## the transition state of the gas-phase reaction MoCp2 + Si(OH)(NH2)3 → MoH(OSi(NH2)3)Cp2, singlet path; second reactant: a molecular model of a silanol on nitride; surface modeled: silicon nitride
ωB97X-D3(BJ) results
H-O distance (breaking bond): 1.26 Å
H-O Mayer bond order (breaking bond): 0.36
Mo-H distance (forming bond): 1.77 Å
Mo-H Mayer bond order (forming bond): 0.47
Mo-O distance (forming bond): 2.19 Å
Mo-O Mayer bond order (forming bond): 0.28

## gaseous IrCp(C2Me2), name: (2-butyne)(cyclopentadienyl)iridium
G0W0@ωB97X-D3(BJ)//ωB97X-D3(BJ) results
remark: not checked against measurements
binding energy of occupied level 7 (counted from the highest, with levels of like energy grouped): 11.0 eV
binding energy of occupied level 8 (counted from the highest, with levels of like energy grouped): 13.3 eV
binding energy of occupied level 9 (counted from the highest, with levels of like energy grouped): 13.5 eV
binding energy of occupied level 10 (counted from the highest, with levels of like energy grouped): 14.1 eV
binding energy of occupied level 11 (counted from the highest, with levels of like energy grouped): 14.2 eV
binding energy of occupied level 12 (counted from the highest, with levels of like energy grouped): 14.5 eV